First-principles data

TiB2 [No. 191], C at a vacancy trap on the Ti sublattice by r2SCAN (remark: not checked against measurements) -> log₁₀ c_v for 50% C trapping at 100 °C (c_v in vacancies per host atom) -49.2, log₁₀ c_v for 50% C trapping at 400 °C (c_v in vacancies per host atom) -27.7, log₁₀ c_v for 50% C trapping at 800 °C (c_v in vacancies per host atom) -17.7